Simulation summary

We ran r²SCAN+rVV10 shifted to the HSE06 gap on HgNpSnCl6 (P312) and found that its theoretical offset of the absorption onset above the band gap is 0.10 eV, its energy at which direct absorption first reaches 10 per micrometre is 1.72 eV, its direct absorption coefficient at 589 nm is 0.00 per μm and its η_max of an ideal 0.5 μm thick solar cell (direct transitions only) is 21.9 %.
When rhombohedral Pm3DyO6 (R-3) is calculated with r²SCAN, the mh* (ab plane) is 5.3 m0 and the effective mass of holes in the c direction is 17 m0.
When hexagonal Sc2MnRu3 (P6_3/mmc) is calculated with r²SCAN, the Sc 3d orbital occupancy per atom is 1.8, the mean energy of the filled scandium 3d states measured from the Fermi level is -2.08 eV, the Mn 3d orbital occupancy per atom is 5.6, the mean energy of the filled manganese 3d states measured from the Fermi level is -2.78 eV, the Ru 4d orbital occupancy per atom is 7.4 and the mean energy of the filled ruthenium 4d states measured from the Fermi level is -2.76 eV.
When orthorhombic RhPd5Au6 (Immm) is calculated with r²SCAN, the Rh 4d orbital occupancy per atom is 8.3, the mean energy of the filled rhodium 4d states measured from the Fermi level is -1.92 eV, the Pd 4d orbital occupancy per atom is 9.4, the mean energy of the filled palladium 4d states measured from the Fermi level is -2.12 eV, the Au 5d orbital occupancy per atom is 9.7 and the mean energy of the filled gold 5d states measured from the Fermi level is -4.13 eV.